[r2SCAN+rVV10] monoclinic vanadium trifluoride oxide (#14), (0 1 0) surface, O-terminated, with F and F beneath, from the bulk band edges: E_vac − E_VBM = 10.2 eV
[HSE] triclinic Gd2Cu(SO4)2(TeO3)2 (#2), (0 0 1) surface, Gd-terminated, with O beneath, from the bulk band edges: E_vac − E_VBM = 8.0 eV
[r2SCAN+rVV10] tetragonal Ba2TeF2 (#139), (0 0 1) surface, terminated by half a layer of Te, with Ba beneath, from the bulk band edges: E_vac − E_VBM = 6.0 eV
[r²SCAN] SrCaMo2O8 (I-4m2), (101) surface, ending in O over Mo, O and 2 O, from the bulk band edges: E_vac − E_VBM = 9.5 eV
[HSE] monoclinic CuAlSeS (#9), (1 1 0) surface, Cu-terminated, with Se beneath, from the bulk band edges: E_vac − E_VBM = 5.9 eV
[r²SCAN] orthorhombic caesium tungstate (#62), (1 0 0) surface, Cs-terminated, with 3 O, W and CsO beneath, from the bulk band edges: E_vac − E_VBM = 6.5 eV
[r²SCAN] rhombohedral Ba3W2O9 (barium tungsten oxide) (#167), (11-20) surface, Ba3O2-terminated, with O beneath, from the bulk band edges: E_vac − E_VBM = 4.5 eV
[HSE] tetragonal NaPrTiO4 (sodium praseodymium titanium oxide) (#129), (0 0 1) surface, Na-terminated, with O beneath, from the bulk band edges (remark: 4f levels left out): E_vac − E_VBM = 5.8 eV